VAg2BaS4(001) in I222, orthorhombic, terminated by Ag over 2 S / r2SCAN / surface energy γ: 0.33 J m⁻²
Nb4FeS8(0001) in P63/mmc, hexagonal, terminated by a half-occupied layer of Fe over 4 S / r2SCAN / surface energy γ: 0.49 J m⁻²
AgCaF3(010) in Pnma, orthorhombic, terminated by a half-occupied layer of AgF over F / r2SCAN / surface energy γ: 0.62 J m⁻²
Ta2NiMg2O8(100) in C2/c, monoclinic, terminated by Mg over O / r²SCAN+U / surface energy γ: 1.11 J m⁻²
V3BaO8(102) in P-1, triclinic, terminated by a half-occupied layer of O over O / r²SCAN+U / surface energy γ: 0.36 J m⁻²
Mn2TiO6 in P-31m, (10-11) surface, ending in O over O and Mn / r²SCAN+U / surface energy γ: 1.19 J m⁻²
NiZn2O4(110) in Imma, orthorhombic, terminated by a half-occupied layer of Zn over ZnNiO4 / r2SCAN / surface energy γ: 1.04 J m⁻²
RhTe6Br3(02-21) in R-3c, rhombohedral, terminated by 2 Te over Te / r²SCAN+rVV10 / surface energy γ: 0.41 J m⁻²
chalcopyrite BeGeP2(101), terminated by a half-occupied layer of P over Be / r2SCAN / surface energy γ: 1.31 J m⁻²
YN3O9(101) in P21/c, monoclinic, terminated by a half-occupied layer of O over a half-occupied layer of N2O4, YO, a half-occupied layer of O and NO / r²SCAN+rVV10 / surface energy γ: 0.30 J m⁻²
V5La4Si4O22(010) in C2/m, monoclinic, terminated by a half-occupied layer of V2O12 over La4V3Si4O10 / r2SCAN / surface energy γ: 1.56 J m⁻²
TiRh4In3 in I4/mmm, (001) surface, ending in half a plane of In over 2 Rh / r2SCAN / surface energy γ: 1.47 J m⁻²
V6C2N(10-11) in P-31m, trigonal, terminated by V over V and C / r2SCAN / surface energy γ: 3.00 J m⁻²
Ir4Si5(110) in P21/m, monoclinic, terminated by Si over Si and 3 Si / r2SCAN / surface energy γ: 1.64 J m⁻²
SnZr8(100) in I4/mmm, tetragonal, terminated by a half-occupied layer of Zr2Sn over 3 Zr / r2SCAN / surface energy γ: 1.75 J m⁻²
PdNi4Ta(110) in F-43m, cubic, terminated by a half-occupied layer of Ni over TaNi2Pd / r2SCAN / surface energy γ: 2.66 J m⁻²
Mn2HoGe2(001) in I4/mmm, tetragonal, terminated by a half-occupied layer of Ho over Ge and 2 Mn / r2SCAN / surface energy γ: 1.23 J m⁻²
anti-Ruddlesden-Popper Na4OI2(210), terminated by Na4OI2 over Na4OI2 / r2SCAN / surface energy γ: 0.38 J m⁻²
Au4CaSi2(001) in Cmmm, orthorhombic, terminated by a half-occupied layer of CaAu2 over Au2Si2 / r2SCAN / surface energy γ: 1.00 J m⁻²
HfS3(101) in P21/m, monoclinic, terminated by S over S and HfS / r²SCAN+rVV10 / surface energy γ: 0.40 J m⁻²
NiAs-type BiPt(0001) in P63/mmc, hexagonal, terminated by a half-occupied layer of Bi over Pt / r2SCAN / surface energy γ: 1.01 J m⁻²
Pd2CeAs2(001) in I4/mmm, tetragonal, terminated by a half-occupied layer of Ce over As / r2SCAN / surface energy γ: 1.06 J m⁻²
In4GeS4(111) in Pa-3, cubic, terminated by a half-occupied layer of S over 3 S / r2SCAN / surface energy γ: 0.55 J m⁻²
BaC4O4(100) in I4/mcm, tetragonal, terminated by 2 O over 2 C / r2SCAN / surface energy γ: 0.33 J m⁻²
Ti3K4S14(11-1) in C2/c, monoclinic, terminated by K over S / r2SCAN / surface energy γ: 0.17 J m⁻²
Au4Yb(121) in I4/m, tetragonal, terminated by Au4Yb over Au4Yb / r2SCAN / surface energy γ: 0.93 J m⁻²
CuCo(PO4)2 in P21/m, (001) surface, ending in O over P / r2SCAN (remark: The electron affinity lies outside the usual range, so it may be wrong) / surface energy γ: 0.75 J m⁻²
CoYSi2(001) in Cmcm, orthorhombic, terminated by CoYSi2 over CoYSi2 / r2SCAN / surface energy γ: 1.57 J m⁻²
Ga4CaBaO8(110) in Imm2, orthorhombic, terminated by a half-occupied layer of Ba over GaO / r2SCAN / surface energy γ: 1.44 J m⁻²
oP10-CrB4(010), terminated by B over B and Cr / r2SCAN / surface energy γ: 3.48 J m⁻²
Mg2Ge3O8 in C2/m, (100) surface, ending in Mg over 4 O / r2SCAN / surface energy γ: 0.94 J m⁻²
Ba2SiTe2S2(001) in P21/m, monoclinic, terminated by Ba over Te / r²SCAN+rVV10 / surface energy γ: 0.48 J m⁻²